Calculated properties

At the r2SCAN+U level, monoclinic CoP2O7 (P21, #4) shows an electron density of states mass of 15 m_e, an effective density of conduction states at 300 K of 1.4e+21 per cm³, a distance to the next conduction band of its spin of 0.00 eV, a hole mass of 14 m_e, a hole density of states mass of 12 m_e and an effective density of valence states at 300 K of 1.1e+21 per cm³.